Calculated properties

Within r2SCAN, V2InC (space group P63/mmc) is found to have a modulus of elasticity in shear of 113 GPa and a modulus of elasticity of 276 GPa.
CuAu-ordered GaAlAs2 (space group P-4m2) was studied in the study of doping limits (r²SCAN, against HSE06's band edges), where its p-type pinning level E_pin − E_VBM equals -0.49 eV and its n-type dopability limit below the conduction-band minimum (CBM) equals -0.28 eV.
Within r²SCAN+rVV10, a neutral Zn vacancy in Th2AgZnSi2 (space group Pmm2) (Zn-rich) is found to have a formation enthalpy of 1.73 eV.
ThTa2O7 (space group C2/m) was studied in r2SCAN, where its magnetic moment per atom equals 0.00 μ_B/atom.
Zr8In (space group Cmcm) (nonmagnetic calculation) was studied in r²SCAN+rVV10, where its mean atomic volume equals 22.9 Å^3/atom.
Within r2SCAN, the Bi3InO6(110) surface (space group Cmc21) is found to have an ionisation energy of 5.75 eV.
Within HSE06, KIn5S8 (space group C2/m) is found to have a calculated Eg (direct) of 2.41 eV.
Within r2SCAN, Y3In5O12 (space group Ia-3d) is found to have a modulus of elasticity in shear of 57 GPa and a modulus of elasticity of 152 GPa.
The (10-12) surface of ZrTc2 (space group P63/mmc) was studied in PBEsol, where its workfunction equals 4.04 eV.
The neutral V(N) defect in Ca2LaSnN (space group P4/mmm) (μ_N at the N-rich limit) was studied in r²SCAN+rVV10, where its formation enthalpy equals 3.68 eV.
Within a learned potential, on slabs that it relaxed and DFT didn't, Na4SeO5 (space group P-1) is found to have a Wulff-averaged surface energy from slabs optimized by a machine learning interatomic potential without DFT relaxation of 0.68 J m⁻², a percentage area of the dominant form in the equilibrium habit, from slabs optimised with a machine-learned interatomic potential and not DFT of 20 %, a flatness of the Wulff construction from slabs optimized with a machine-learned interatomic potential and not with DFT of 1.1, an elongation of the equilibrium crystal shape from slabs relaxed with a machine-learned potential rather than DFT of 1.08 and a Wulff shape sphericity (MLIP-relaxed slabs, no DFT relaxation) of 0.93.
Within r2SCAN, Y11Ir4Tl9 (space group Cmmm) is found to have a bulk modulus of 72 GPa.
YInS3 (space group Pnma) was studied in r2SCAN, where its D_calc equals 4.73 g/cc, its decomposition energy (negative if stable) equals 86 meV per atom and its energy of cohesion equals 4.57 eV per atom.
the TaSe(0001) surface (space group R-3m) was studied in RPBE, where its adsorption energy of CO calculated with the RPBE functional equals -0.013 eV.
Within r2SCAN, Si2BAs (space group I-42d) is found to have a mean atomic volume of 16.2 Å^3/atom.
Within r2SCAN, Y7MgZr8N16 (space group P-1) is found to have a bulk modulus of 213 GPa.
La4GeSe3 (space group I4/mmm) was studied in PBEsol, where its bulk modulus equals 72 GPa.
CaNi2Zn3 (space group P6/mmm) was studied in r2SCAN, where its enthalpy of formation equals -0.31 eV per atom.
ordered Ba0.25Sr0.75O (space group Pm-3m) was studied in HSE06, where its calculated bandgap energy equals 3.91 eV.
The (210) surface of Y3InN (space group Pm-3m) was studied in r2SCAN, where its workfunction equals 3.23 eV.
Within band alignment (HSE06, as a correction to r²SCAN), the LaHfSbO6(0001) surface (space group P312) (remark: about 1.8 eV more on a face of like energy) is found to have a HSE06 barrier height min(Φe, Φh) from SiC (cubic) for the most stable surface orientation of -0.41 eV.
Within r2SCAN, the GdPt2Sn(10-16) surface (space group P63/mmc) is found to have a workfunction of 3.51 eV.
Within r2SCAN, Ba6Mg23 (space group Fm-3m) is found to have a D_calc of 2.61 g/cc, a decomposition energy (negative if stable) of -3 meV per atom, an energy of cohesion of 1.86 eV per atom and a N(EF) of 0.63 per eV per atom.
Within r²SCAN+rVV10, the Mg2Si(111) surface (space group Fm-3m) (atoms: as cut) is found to have an ionization potential (semilocal DFT) of 2.98 eV and a CBM depth below vacuum (semi-local functional) of 2.58 eV.